Simulation summary

CuAl2 (space group No. 140), Ru_Cu / LAK + defect scattering theory (remark: not checked against measurements) / average residual resistivity per at.% over crystal directions, dilute limit 8.05 μΩ cm per at.%
wurtzite AlN co-doped with Mg (25% of cation sites) and Hf (25% of cation sites), fully relaxed, single Al24Mg12Hf12N48 SQS, single domain / r2SCAN (remark: not checked against measurements) / e33 3.12 C m⁻² / e31 -0.68 C m⁻² / e15 -0.23 C m⁻² / clamped-film piezoelectric coefficient e31,f -3.12 C m⁻²
5 Ni atoms clustered on an α-cristobalite SiO2(101) surface having 4.9 single surface hydroxyls (one OH per Si) per nm², most favorable stacked or standing-up configuration / r²SCAN+rVV10 / closest Ni···Ni contact within the cluster 2.22 Å / distance to the nearest surface O atom 2.01 Å / Q_Bader of the cluster 0.10 e / ms of the cluster (Hirshfeld, net) 4.0 μB / E_adh, frozen free-cluster reference (positive = bound) 2.35 eV
amorphous In-Ga-Zn oxide (In:Ga:Zn = 1:3:2), In atom (bonded to 5 O; 3.90 Å from the defect) at interstitial H (charge -1; as a hydroxyl; nearest metals Zn at 2.4 Å, Zn at 2.5 Å, Ga at 2.5 Å, Zn at 2.8 Å and In at 3.1 Å) / LAK on r²SCAN geometries (remark: such values missed their lab check, which had only other elements; a learned potential made the glass; metals trap two of the electrons, and in HSE06 such forms are almost never as stable as charge +1; includes a lasting rearrangement of the glass) / ¹¹⁵In quadrupolar coupling constant C_Q -244 MHz
H_i in a-In-Ga-Zn-O (In:Ga:Zn = 10:1:1), 177-atom supercell, sample 6, EF at the CBM, referenced to ½H2 / HISS (remark: a learned potential made the glass; the activation energy is too high, to judge by measurements) / formation plus migration energy for long-range diffusion, from the lowest-energy site, charge state +1 0.28 eV
clean Ru(0001), reaction [C5H14NSi]* + Hf(MeCp)2Me(OMe) → Me* + [C5H14NSi]Hf(MeCp)2(OMe)* (Hf(MeCp)2Me(OMe) = methoxo(methyl)bis(methylcyclopentadienyl)hafnium) at a full inhibitor layer of (dimethylamino)trimethylsilane (bound by SiMe3(NMe2) → SiC5H14N* + ½ H2; 1.9 per nm²), 1.57 nm² surface unit cell / rev-vdW-DF2//r²SCAN+rVV10 (remark: not checked against measurements; from a constrained structure, not a true saddle) / ΔETS (vs. separated reactants) 2.04 eV / energy barrier with respect to the adsorbed state 2.61 eV
one Zn atom on free-standing graphene with a six-atom hole (one ring) whose 6 rim atoms each carry one F / r²SCAN+rVV10 (remark: not checked against measurements; a trap on the path costs more to leave) / permeation barrier across the sheet, referenced to the landing site 2.90 eV
the reaction CH2OH* → CHOH* + H* on Mo(110) / RPBE//rev-vdW-DF2 / energy barrier for the surface reaction from the adsorbed initial state 0.66 eV
the reaction CH3CHCH* → CH2CHCH* + H* on Al/Ni-terminated NiAl(110) / RPBE//rev-vdW-DF2 / energy barrier for the surface reaction from the adsorbed initial state 1.43 eV
AlN(0001) surface terminated by NH2 on three quarters of the top Al and by NH3 on the remaining quarter, tetrakis(tert-butoxo)hafnium adsorbed, 1.00 nm² supercell, gas pressure 10 Pa / transition-state theory on rev-vdW-DF2//r²SCAN+rVV10 (remark: not checked against measurements; crowded by its periodic images; the polar slab has an unscreened field) / log10(θ) at adsorption-desorption equilibrium for the intact molecule, 250 °C, reactions ignored -6.6
clean TiN (100) facet, inhibitor layer of pyrrole (bound by pyrrole → C4H4N* + ½ H2), 1.78 nm² slab cell, inhibitor loading 0.6 molecules/nm² / r²SCAN+rVV10 / surface work function 3.14 eV
O atom elimination from PbOF2 upon gas-phase electron capture to leave the PbF2⁻ anion / ωB97M-V//ωB97X-D3(BJ) (remark: not checked against measurements) / thermochemical threshold Eth(0 K) -0.83 eV
Cl-terminated Si(001)-2×1 (except at the reaction site), reaction Si3H8(g) → SiH(SiH3)2* + H* (dissociative adsorption) at the two atoms of one dimer (bare Si and bare Si), 2.36 nm² surface cell / rev-vdW-DF2//r²SCAN+rVV10 (remark: not checked against measurements) / E(pre-reaction complex) − E(surface) − E(gas-phase reactant) -0.79 eV / energy change on forming the product from the separated reactants -2.40 eV
the gas-phase reaction SbH2(NEt2) → SbH3 + EtN=CHMe / CCSD(T)//PBE0-D3(BJ) (remark: not checked against measurements) / molar enthalpy of reaction, Δ_rH_m, at 298 K 49.8 kJ/mol
dissociative electron capture by gaseous COBr2 to give COBr + Br⁻ / CCSD(T)//ωB97X-D3(BJ) (remark: not checked against measurements) / thermochemical threshold Eth(0 K) -0.95 eV
CoSi (space group P213), free-standing 0.44 nm thick (100) film, 8 atomic layers, both faces Co/Si-terminated and cut 0.87 Å above the next Co/Si layer / r2SCAN (remark: this method missed its lab check on elements' work functions; the relaxation wasn't fully converged; magnetic here, unlike the bulk, perhaps spuriously) / WF 4.72 eV
amorphous Ga-Zn oxide (Ga:Zn = 5:1), Ga atom (bonded to 4 O; to 5 O without the defect; 2.03 Å from the defect) at an O vacancy holding one H (charge +1; as H on metal; the missing O was bonded to 3 Ga; nearest metals Ga at 1.8 Å, Ga at 2.0 Å, Ga at 2.0 Å, Zn at 3.2 Å and Ga at 3.4 Å) / r2SCAN (remark: not checked against measurements; a learned potential made the glass; includes a lasting rearrangement of the glass; without the cell's charged background, about 0.2 eV higher per unit of positive charge; with the core hole its sign may differ) / Ga 1s binding energy shift without final-state effects, relative to the Ga average in the defect-free film 0.24 eV / Ga 1s binding energy shift in the initial-state approximation, relative to the same atom without the defect 0.40 eV
single Ni atom on S-deficient freestanding monolayer GaS, one S atom removed from the top surface / r²SCAN+rVV10 (remark: not checked against measurements; a trap on the path costs more to leave; from below, a trap on the path costs more to leave) / through-layer migration barrier for an atom landing on the upper face, relative to its landing site 1.72 eV / activation energy for passing through the sheet from below, starting from the landing site 0.46 eV
acid hydrolysis of the Si–C bond in the SiCN cluster model Si(NH2)3-CH2SiH3 by aqueous H3O⁺, 1 M etchant, 3 more waters treated explicitly, associative channel / ωB97M-V/SMD//B3LYP-D4 (remark: this method missed its lab check; probably overstates the barrier, as another protonated group would leave first) / gas-phase electronic energy component of the Gibbs free energy of activation at 25 °C 235.3 kJ/mol / ΔΔG‡_solv (continuum model, 25 °C) -81.7 kJ/mol / zero-point vibrational energy (ZPVE) contribution to the Gibbs energy of activation at 25 °C -11.2 kJ/mol / thermal correction to ΔH‡ at 25 °C (ZPE not included) -2.1 kJ/mol / −TΔ‡S (25 °C) 2.3 kJ/mol
monoclinic ZrO2, Rh_Zr, minimum-energy configuration at every charge state / r2SCAN (remark: not checked against measurements) / Ω_rel for q = -1 with EF at the valence-band maximum 0.6 Å³ / relaxation volume at charge -1, Fermi level at the bottom of the conduction band 0.5 Å³ / slope of defect formation energy vs. (001) biaxial tensile strain, charge state -1, Fermi level at VBM 43 meV/% / strain derivative of the defect formation energy under uniaxial tension along [100], charge state -1, Fermi level at the VBM -46 meV/%
dissociative ionization of gaseous W(NO) by electron impact yielding W⁺ + NO + 2 e⁻ / ωB97M-V//ωB97X-D3(BJ) (remark: not checked against measurements; a ground state's spin is unsure; spin-contaminated) / thermochemical threshold Eth(0 K) 10.25 eV
gas-phase dissociation TeEtF⁻ → TeF⁻ + C2H5 / ωB97M-V//ωB97X-D3(BJ) (remark: not checked against measurements) / fragmentation energy at 0 K 1.06 eV
zinc-blende ZnS(110), with one H2S for each top Zn, a third of them split into SH and H, surface S atom (bonded to H and Zn; accepting 2 H bonds from S, donating an H bond to S; level with the surface's top heavy atom; one of 2 alike) / r²SCAN ΔSCF on r²SCAN+rVV10 geometries (remark: its lab check passed, but had no case like this; the surface is metastable, as it has a lower form) / S 2p3/2 core ionization energy (vacuum-level reference, calibrated using one measured peak) 166.49 eV / S 2p3/2 CLS relative to the substrate component 0.12 eV / initial-state contribution to the S 2p3/2 core-level shift relative to the substrate peak -0.52 eV / ΔBE_final(S 2p3/2) vs. substrate peak 0.64 eV
zinc-blende Ga0.75Sc0.25N with charge-compensating vacancies on 2.08% of the cation sublattice and 2.08% of the N sublattice, fully relaxed, single Ga35Sc12N47 SQS / r2SCAN / a-axis length 4.609 Å